the decomposition of Al(CH₃)₂Cl* to Al(CH₃)Cl* + CH₃* on CH₃-covered Al/Ni-terminated NiAl(110) at 7.5 CH₃/nm² (periodic surface cell of 0.94 square nanometres) was studied in harmonic transition-state theory on rev-vdW-DF2 (remark: this method missed its lab check on clean surfaces' barriers; the layer has a lower arrangement that the search missed; the barrier may be far too high, as the path may not begin at the reactant's lowest pose; the saddle has no imaginary mode on a rigid slab; the layer rearranges into a higher form than its reference, and a lower one may exist; may be too fast, as any rise to the separated fragments isn't counted), where its base-10 logarithm of the reaction probability per incident gas molecule at 300 °C, if not blocked by the layer equals -12.1. Within LAK on r2SCAN geometries, an O atom (bonded to 2 Ga and 1 Zn; 2.82 Å from the defect) at an O vacancy holding one H (charge +1; as H on metal; the missing O was bonded to 3 Ga; nearest metals Ga at 1.8 Å, Ga at 1.9 Å, Ga at 2.5 Å, Zn at 3.4 Å and Zn at 3.6 Å) in amorphous Ga-Zn oxide (Ga:Zn = 1:2) (remark: such values missed their lab check; a learned potential made the glass; includes a lasting rearrangement of the glass) is found to have a C_Q (e²qQ/h) of ¹⁷O of 5.73 MHz. An aluminum–niobium defect pair (Al_Hf–Nb_Hf) in monoclinic HfO₂ (P2₁/c) (charge +1, spin 1/2, about C1 symmetry, nucleus: Hf with 7 O at 2.03 to 2.28 Å, 2.28 Å from the atom with the most spin) was studied in DD-PBE0 on HSE06 geometries (remark: a lower, rearranged state exists; the isotropic part lacks core polarization), where its A_iso(¹⁷⁷Hf) equals -14.4 MHz and its axial part (A∥ − A_iso)/2 of the ¹⁷⁷Hf hyperfine tensor equals -0.74 MHz. An O atom (neighbours Ga at 1.83 Å (which has 4 O), Zn at 2.00 Å (4 O), In at 2.11 Å (5 O); 2.72 Å from the defect) at an O vacancy (charge 0; the missing O was bonded to 2 In and 2 Zn; nearest metals Zn at 1.8 Å, In at 1.9 Å, Zn at 2.1 Å, In at 2.4 Å and Ga at 3.4 Å) in a-In–Ga–Zn–O with cation ratio In:Ga:Zn = 4:2:3 was studied in HSE06 on r2SCAN geometries (remark: such values missed their lab check; a learned potential made the glass), where its C_Q (e²qQ/h) of ¹⁷O equals 3.36 MHz and its asymmetry parameter η of the electric field gradient tensor equals 0.35. Within PBEsol ΔSCF on r2SCAN+rVV10 geometries, a Si atom (bonded to 3 H and N) of intact adsorbed SiH3(NMe2) on clean Al(111) (adsorbate coverage of 0.91 per nm²) (remark: its lab check passed, but had no case like this) is found to have a Si 2p3/2 BE (vs. EF, one-point calibration to experiment) of 101.65 eV. a near-interface O vacancy in interface model 3 of SiO₂ on Si(001) (5.7 Å into the amorphous SiO2 from interface 1, total charge 0, reaction: Si-Si + NH3 → Si-NH2 + H-Si) was studied in r2SCAN+rVV10 (remark: one path at one site in one model; an end point may not be fully relaxed; may include a change elsewhere in the stack; more than one step, with one saddle converged; not checked against measurements), where its reverse reaction barrier equals 2.20 eV. Within r2SCAN+rVV10, the band of the bend of OH bonded to Hf (mixed with the torsion of OH bonded to Hf; one mode per cell) at the reacting site after the step O-HfBr3* + H2O → O-HfBr2(OH)* + HBr (earlier: HfBr4 binds at O-H and loses Br as HBr) on hydroxylated α-cristobalite SiO₂(101) (single silanols, 4.9 OH/nm²) (slab model with a cell area of 1.6 nm²) (remark: the product may have lower forms; less sure, as it couples to atoms that were held) is found to have a relative contribution of the named vibration to the band of 35 %. a bilayer of WSSe (S-W-Se from the bottom) on WSSe (Se-W-S from the bottom) midway between AbA BcB and AbA CaC stacking (vertical pressure Pz = 4 GPa, site labels in bottom-up order, uppercase anions) was studied in r2SCAN+rVV10 (remark: not checked against measurements), where its relative enthalpy ΔH with respect to AbA BcB stacking equals 37.09 meV per unit cell and its interlayer gap Δz between the interfacial atomic planes equals 2.854 Å. Se-site-doped 2H-WSe₂ (P63/mmc) with an atomic ratio O/(Se + O) of 1% (3.2×10²⁰ cm⁻³) (layered bulk, periodic dopants (q = 0), undoped r2SCAN+rVV10 cell, w/o SOC) was studied in TASK on r2SCAN+rVV10 geometries (remark: not checked against measurements), where its change in VBM energy due to doping, with the host atom cores as reference equals 0.023 eV, its spectral weight retained by the valence band edge equals 98 %, its percentage contribution of oxygen to the valence band maximum (VBM) equals 0.7 %, its CBM shift upon doping, with host-core alignment equals 0.018 eV, its Bloch spectral weight of the CB edge equals 97 % and its O share of the CB edge equals 0.2 %. Within harmonic transition-state theory on optB88-vdW//rev-vdW-DF2, the elementary step Si₂H₆* → SiH₃SiH₂* + H* on CoSi(100) (Co/Si termination) precovered with 1.9 cyclopentadienyl (Cp) per nm² (periodic surface cell of 1.56 square nanometres) (remark: the same calculation in rev-vdW-DF2 missed its lab check on clean surfaces' barriers) is found to have a log₁₀(k_−1/s⁻¹), reverse step, per site with θ = 1 for each reacting adsorbate, T = 300 °C of 8.1 and a base-10 logarithm of the reaction probability per incident gas molecule at 300 °C, if not blocked by the layer of 0.0. Within r2SCAN+rVV10, the etch step (*Ge)GeBr3 → *GeBr + GeBr2(g) (GeBr2 leaving) on H-Ge(111) surface with each top Ge atom singly terminated (lateral cell size: 1.25 nm²) is found to have an interatomic distance between the newly bonded Ge and Br atoms in the product of 2.36 Å. An aluminum–vacancy defect pair (Al_Sc–V_O) in cubic Sc₂O₃ (Ia3̄) (charge 0, on the Sc site with 6 O at 2.12 Å, atom: Sc with 5 O at 2.07 to 2.15 Å, 2.1 Å from the defect) was studied in HSE06 ΔSCF on r2SCAN geometries (remark: such values missed their lab check, which had only other elements), where its scandium 2p core-electron binding energy minus its value at the same site in the defect-free lattice equals -1.41 eV and its Sc 2p XPS chemical shift vs. the mean of all scandium sites in the defect-free crystal equals -1.44 eV. Within harmonic transition-state theory on r2SCAN+rVV10//rev-vdW-DF2, the reaction Ti(CH3CH(CH2)CH3)CpCl2* → TiCpCl2* + CH3CH(CH2)CH3* on Al-terminated γ-TiAl(110) (remark: the same calculation in rev-vdW-DF2 missed its lab check on barriers; the energy of spin polarization is rev-vdW-DF2's; a lower path, on which other bonds change too, may exist; the slab's lower magnetic state isn't used) is found to have a log₁₀(k_−1/s⁻¹), reverse step, per site with θ = 1 for each reacting adsorbate, T = 300 °C of -0.5. the reaction Si3H8* → SiH3SiH2* + SiH3* on Si-terminated CoSi2(111) precovered with 0.7 iPr-dad per nm² (1.49 nm² cell, iPr-dad: 1,4-diisopropyl-1,4-diazabutadiene) was studied in RPBE//rev-vdW-DF2 (remark: not checked against measurements), where its reaction energy with each species adsorbed separately equals -1.30 eV. Al on Si's site next to B on Si's site in beta-Si3N4 (P63/m) (charge -1, spin 1/2, about Cs symmetry, nucleus: Si with 4 N at 1.73 to 1.76 Å, 3.22 Å from the atom with the most spin, mean of 2 alike) was studied in PBEsol on HSE06 geometries, where its Voronoi spin population of the atom equals 0.002 electrons. A boron interstitial defect (Bᵢ) in zinc-blende GaP (q = +1, defect density 1×10²⁰ cm⁻³, without phonon-carrier scattering) was studied in PBEsol (partly with r2SCAN force constants) + T-matrix and Boltzmann transport (remark: the same calculation in r2SCAN missed its lab check on dopants that give free carriers; the defect's scattering is probably a little low; from a small supercell, whose images affect the defect strongly), where its mode-averaged phonon-defect scattering rate at ν = 0.5 THz equals 0.15 ns⁻¹, its mode-averaged phonon-defect scattering rate at ν = 1 THz equals 5.8 ns⁻¹, its mode-averaged phonon-defect scattering rate at ν = 1.5 THz equals 130 ns⁻¹, its mode-averaged phonon-defect scattering rate at ν = 2 THz equals 78 ns⁻¹ and its mode-averaged phonon-defect scattering rate at ν = 3 THz equals 65 ns⁻¹. An ordered monolayer of the phosphonic acid C7H9O3P (R-PO(OH)2 → RPO3H* + ½ H2, R = benzyl) on clean Ru(0001) (Γ = 4.54 molecules nm⁻², 2/cell) was studied in rev-vdW-DF2, where its average number of bonds anchoring the adsorbate to the surface equals 3 per molecule and its bond length ⟨r(O_mol–Ru_surf)⟩ equals 2.24 Å. Sn on C's site next to interstitial C in C (Fd-3m) (charge -1, Cs symmetry, atom: the defect's C, with 3 C as neighbours) was studied in r²SCAN (remark: the defect has a further local mode, which wasn't calculated), where its on-site IFC along the stiffest principal axis (rest of the lattice fixed) equals 97.2 eV/Å², its on-site force constant along the intermediate principal axis (all other atoms fixed) equals 76.4 eV/Å² and its self-force constant along the softest principal axis with the rest of the lattice frozen equals 14.6 eV/Å². the reaction Ir(EtCp)(CO)2* → Ir(EtCp)(CO)* + CO* on Ir(111) precovered with 5.6 CO per nm² (periodic surface cell of 1.61 square nanometres) was studied in r2SCAN+rVV10//rev-vdW-DF2 (remark: the same calculation in rev-vdW-DF2 missed its lab check on clean surfaces' barriers; it binds differently on the clean surface; the top lies below the separated reactants or products), where its coverage-induced shift of the transition-state energy from its clean-surface value, both relative to the gas phase equals 0.79 eV. the aqueous cleavage of the Ge-H bond of GeH2(GeH3)-H (a cluster model of germanium) by F⁻ with NH4⁺ (3 more waters included explicitly, 1 mol dm⁻³ etchant with its components already associated, proceeds directly with no adduct) was studied in ωB97M-V/SMD//B3LYP-D4 (remark: this method missed its lab check; ωB97M-V's barriers for Ge and SiGe are far above those from measured etch rates), where its ΔG‡ component at 25 °C from the electronic energy in vacuum equals 103.2 kJ mol⁻¹, its implicit-solvent correction to the activation free energy at 25 °C equals 1.6 kJ mol⁻¹, its contribution of the zero-point energy change to the free energy of activation at 25 °C equals -4.1 kJ mol⁻¹, its thermal contribution to the activation enthalpy (excluding zero-point energy) at 25 °C equals 2.5 kJ mol⁻¹ and its activation entropy term −TΔS‡ at 25 °C equals 43.3 kJ mol⁻¹. The reaction PH2C(CH3)3(g) → PHC(CH3)3* + H* (dissociative adsorption; PHC(CH3)3 goes to the In atom and H to the P atom) at two top atoms that face each other across a trough (bare In and bare P) on clean InP(110) surface (computational cell spanning 1.47 nm^2) was studied in transition-state theory on HSE06-D3(BJ)//r2SCAN+rVV10 (remark: r2SCAN+rVV10 missed its lab check on barriers), where its log10 k for the surface reaction of the adsorbed reactant (k in s⁻¹, 400 °C) equals 8.2, its log10 k for the surface reaction of the adsorbed reactant (k in s⁻¹, 550 °C) equals 9.0 and its log10 k for the surface reaction of the adsorbed reactant (k in s⁻¹, 700 °C) equals 9.6. the HF-promoted aqueous hydrolysis of SiH₃-Br at the Si-Br bond (explicit solvation by 3 further H2O, 1 mol dm⁻³ etchant, by an associative mechanism) was studied in LC-ωPBE-D3(BJ)/SMD//B3LYP-D4 (remark: this method missed its lab check; another of the molecules may react from a side branch more easily; another path, with a much lower barrier, may be taken instead; rough, as its top isn't a saddle), where its free energy of activation ΔG_act (25 °C, max. rise from reactants or any prior minimum) equals 29.6 kJ mol⁻¹ and its log10(k_Eyring/s⁻¹) per bond at 25 °C with 1 mol/L etchant equals 7.6. Within r2SCAN with semicore states, an In atom (bonded to 6 O at 2.06 to 2.40 Å) in In-Ga-O in the amorphous phase (In:Ga at. ratio 1:1) (quenched structure 8, no defects) (remark: such values missed their lab check, which had only other elements; a learned potential made the glass) is found to have a C_Q(¹¹⁵In) of -235 MHz. A germanium–zirconium defect pair (Ge_Y–Zr_Y) in cubic Y₂O₃ (lowest-energy structure taken separately for each charge) was studied in r²SCAN (remark: not checked against measurements), where its minimum principal component of the elastic dipole tensor for q = 0 (positive = expansive) equals -7.4 eV, its intermediate eigenvalue of the elastic dipole tensor in charge state 0 (positive for lattice expansion) equals -1.2 eV and its maximum eigenvalue of the elastic dipole tensor Pij for q = 0 (positive = expansive) equals -0.2 eV. Within r2SCAN+rVV10, the reaction SiH3(NiPr2) → SiH3* + NiPr2* (dissociative adsorption) on bare Si(100), with buckled dimers (p(2×2)) (1.18 nm² cell) (remark: its k-points omit Γ, so the gap may be too wide) is found to have an ε_HOMO of the starting slab relative to the vacuum level of -5.35 eV and a lowest unoccupied orbital energy of the unreacted slab on the vacuum scale of -4.90 eV. The band of the rock of CH3 bonded to Ga (the higher in wavenumber of 2 such; 2 modes per cell) at the reacting site before the step O-GaMe2* + H2O → O-GaMe(OH)* + CH4 (earlier: GaMe3 binds at O-H and loses Me as CH4) on amorphous InGaZnO4 with 6.9 OH per nm² (1.2 nm² cell) was studied in rev-vdW-DF2 (remark: such values missed their lab check in r2SCAN+rVV10; one small patch, and a learned potential made the glass), where its intensity-weighted band center in the harmonic approximation equals 739 cm⁻¹. Within HSE06 on r2SCAN geometries, an O atom (bonded to 2 In and 1 Ga; 3.22 Å from the defect) at an O vacancy with one H 2.5 Å away (charge -1; as H on metal; the missing O was bonded to 2 In, 1 Ga and 1 Zn; the metals nearest to the vacant site are In at 1.8 Å, In at 1.9 Å, Ga at 2.3 Å, Zn at 2.5 Å and Zn at 3.7 Å) in a-In–Ga–Zn–O with cation ratio In:Ga:Zn = 1:3:2 (remark: such values missed their lab check; a learned potential made the glass; metals trap two of the electrons, and in HSE06 such forms are almost never as stable as charge +1) is found to have a C_Q (e²qQ/h) of ¹⁷O of 3.29 MHz. Within RPBE//r2SCAN+rVV10, the reaction SiH4(g) + NH2* → NH(SiH3)* + H2(g) (exchange with a surface group; the molecule's Si atom gives one of its own H atoms to the leaving group, and takes the surface's) at a surface Ga atom on otherwise adsorbate-free GaN(101̄0) surface (H bonded to a neighbouring N, A = 1.32 nm² per cell) (remark: not checked against measurements; a higher saddle may lie on the way; the reference surface relaxed to a lower form; the saddle covers only a later part of the step; the surface rearranged as it relaxed) is found to have an activation barrier from the start of the path of 2.36 eV and a TS energy vs. separated reactants of 1.07 eV. A molybdenum–silicon defect pair (Mo_In–Si_In) in bixbyite In₂O₃ (charge +2, C1 symmetry, local vibrational mode: the 2nd highest of 4 found about its light atoms) was studied in r²SCAN (remark: its lab check passed, but had no case like this), where its ²⁸Si→³⁰Si isotope shift of the harmonic frequency for the defect's Si atom equals -8.5 cm⁻¹. A surface Cu atom (bonded to 9 Cu, and to Sn of the adsorbate; level with the adsorbate-free surface's top heavy atom; one of 2 alike) beside intact adsorbed Sn(NMe2)4 on clean Cu(111) (adsorbate coverage of 0.67 per nm²) was studied in r2SCAN on r2SCAN+rVV10 geometries (remark: partly dissociated, with a bond stretched by over 18%; at best metastable, as a reacted form is lower), where its Bader atomic charge q(Cu) in the electronic ground state equals -0.08 e and its final-state partial charge on Cu from Bader analysis, including the charge of the core hole equals 0.41 e. Ge diffusion in fcc Rh (bulk) was studied in GGA-PBEsol (remark: the same calculation in r2SCAN missed its lab check), where its substitutional Ge energy relative to the most stable Ge site there equals 0.00 eV and its excess energy of the Ge_Rh–V_Rh defect complex over the most favorable Ge state there equals 1.81 eV. Within PBEsol on HSE06 geometries, a calcium–germanium defect pair (Ca_Al–Ge_Al) in alpha-Al₂O₃ (R3̄c) (charge +1, spin 1/2, about C1 symmetry, nucleus: Al with 6 O at 1.80 to 2.01 Å, 1.99 Å from the atom with the most spin) (remark: the isotropic part lacks core polarization) is found to have an isotropic ²⁷Al HFCC of -12.3 MHz and a b(²⁷Al) = (A∥ − A_iso)/2 of 0.64 MHz.